compound  symmetry  method  electron-phonon coupling λ
Cu₃S₄Si  I-42m  linear response in r2SCAN  0.38
CoGa₄Sr  Pmma  linear response in r2SCAN  0.44
N₂Ti₃Zn  P6₃/mmc  linear response in PBEsol  0.35